Task: estimate the r2SCAN shifted to the HSE06 gap result for the thallium copper indium fluoride TlCuInF6 in Imma.
Answer: onset of direct absorption at 1 per μm 4.42 eV, calculated onset above band gap 0.24 eV, onset of direct absorption at 10 per μm 4.50 eV, direct absorption at 589 nm 0.00 per μm and efficiency of an ideal solar cell 0.5 μm thick by direct absorption 0.0 %

Task: estimate the DFT-r2SCAN result for the magnesium zirconium phosphide MgZr3P4 in P2/c.
Answer: states at the Fermi level 0.36 per eV per atom

Q: What does r2SCAN+U give for the magnesium niobium vanadium oxide MgNb4VO12 in P1?
A: The energy of formation is -2.91 eV per atom.

Task: estimate the r2SCAN+rVV10 result for C19H16BrP in P21.
Answer: electron density of states mass 3.3 m_e, effective density of conduction states at 300 K 1.5e+20 per cm³, distance to the next conduction band 0.01 eV, hole mass 3.0 m_e, hole density of states mass 3.6 m_e and effective density of valence states at 300 K 1.7e+20 per cm³

Task: estimate the r2SCAN+U result for Sr2YCu2CoO7 in Ima2.
Answer: bulk modulus 128 GPa

Task: estimate the DFT-r2SCAN result for the Hf-Mn-Ru compound Hf4MnRu3 in Pmmm.
Answer: nearest neighbours (Hf–Mn) 2.73 Å and nearest neighbours (Hf–Ru) 2.78 Å

Task: estimate the DFT-r2SCAN result for the Sr-Cu-Zn compound SrCu5Zn7 in Imm2.
Answer: reflectance (450 nm) 64 %, reflectance (550 nm) 71 %, reflectance (633 nm) 76 % and reflectance (650 nm) 77 %

Q: What does r2SCAN+U+rVV10 give for the cesium sodium manganese bromide CsNaMn2Br6 in C2/c?
A: The energy of formation is -1.49 eV per atom.

Task: estimate the DFT-r2SCAN result for the thallium copper hafnium sulfide Tl2Cu2HfS4 in C2/m.
Answer: volume 21.1 Å³ per atom

Task: estimate the DFT-r2SCAN result for ZrMn3Pd12 in P4/mmm.
Answer: nearest neighbours (Mn–Pd) 2.74 Å, nearest neighbours (Pd–Pd) 2.75 Å and nearest neighbours (Zr–Pd) 2.78 Å

Task: estimate the r2SCAN+rVV10 result for the lanthanum tin antimonide LaSnSb in Cmcm.
Answer: field gradient Vzz (La) 5.03 ×10²¹ V/m², field gradient's asymmetry (La) 0.21, quadrupole coupling size (La) 25.1 MHz, highest NQR line (La) 5.35 MHz, field gradient Vzz (Sn) -17.0 ×10²¹ V/m² and field gradient's asymmetry (Sn) 0.01

Task: estimate the r2SCAN+rVV10 result for the tantalum niobium sulfide Ta2NbS6 in C2/m.
Answer: energy of formation -1.19 eV per atom

Task: estimate the r2SCAN+U result for the calcium copper platinum oxide CaCuPtO4 in Imma.
Answer: mean Bader basin volume (Ca) 13.4 Å³, mean Bader basin volume (Cu) 10.4 Å³, mean Bader basin volume (Pt) 12.9 Å³ and mean Bader basin volume (O) 13.0 Å³

Task: estimate the DFT-r2SCAN result for KGe3TaO9 in P-6c2.
Answer: shear modulus 38.3 GPa, Young's modulus 97.1 GPa, Poisson ratio 0.27, density 4.47 g/cm³, hydrostatic bulk modulus 65.5 GPa and universal anisotropy index 0.41

Q: What does DFT-r2SCAN give for the strontium chromium nitride Sr2CrN3 in P-1?
A: The distance to the next valence band is 1.09 eV.

Task: estimate the DFT-r2SCAN result for Sc2Cr4Ga3N3 in C2/c.
Answer: nearest neighbours (Cr–N) 2.06 Å, nearest neighbours (Sc–N) 2.18 Å and nearest neighbours (Cr–Ga) 2.63 Å